Calculated properties

Q: What does RPBE give for Co(0001) under 3% of biaxial tension?
A: The first moment of the d-projected DOS of top-layer Co, relative to the Fermi level is -1.32 eV.